Computed values

We ran r2SCAN meta-GGA on tetragonal Ni₉Ge₂S₂ (space group I4̄m2) and found that its K0 is 177 GPa. We ran r2SCAN meta-GGA on SnSiP3 (space group Pnma) and found that its K0 is 63 GPa. We ran r2SCAN meta-GGA on Ba2AuSi3 (space group Fmmm) and found that its K0 is 63 GPa. When Zr6IrSe2 (space group P-62m) is calculated with r2SCAN meta-GGA, the K0 is 131 GPa.